Simulation summary

Pt2GeSi [Pmn21] (-1.5% uniaxial strain along [010]) was studied in PBE, where its theoretical band gap equals 0.00 eV. GaIn2P3 [Imm2, no. 44] was studied in PBE, where its theoretical band gap equals 0.58 eV. Al4InAs4Sb [Imm2, no. 44] (uniaxial strain ∥ [100]: -2.4%) was studied in LDA, where its theoretical band gap equals 0.80 eV. Within GW (G0W0@PBE), GeSi3O8 [C2/m, no. 12] (ε_biax = +2.25% in the (010) plane) is found to have a theoretical band gap of 5.86 eV. Within LDA (VWN), In3PdNi2 [Cmmm, no. 65] is found to have a theoretical band gap of 0.00 eV. Measurements on BiCuSeO (ZrSiCuAs type, P4/nmm) at ambient pressure find a band gap of 0.8 eV (approximate). BiCuSeO [P4/nmm] (at 16 GPa) was studied in r2SCAN, where its theoretical band gap equals 0.93 eV. Measurements on Cd0.75Hg0.25Te (alloy, F-43m) find an optical gap of 1.15 eV (film, electrodeposited as x = 0.72, annealed at 300 C with Hg loss, optical absorption). HgCd3Te4 [R3m, no. 160] was studied in PBE, where its theoretical band gap equals 0.20 eV. Within GW (G0W0@PBE), ZnHgS2 [P3m1, no. 156] (uniaxial strain ∥ [11-20]: +3%) is found to have a theoretical band gap of 1.02 eV. Within PBEsol, Pb2ZnTe3 [I4/mmm] (at 2 GPa) is found to have a theoretical band gap of 0.00 eV. Within HSE06@PBE, ZnHgCdTe3 [Cm, no. 8] is found to have a theoretical band gap of 1.00 eV. GeSi2O6 [C222, no. 21] (ε_biax = -1% in the (001) plane) was studied in PBEsol, where its theoretical band gap equals 4.36 eV. RbNiCl3 [P63/mmc] (-2% biaxial strain in the (0001) plane) was studied in HSE06, where its theoretical band gap equals 3.90 eV.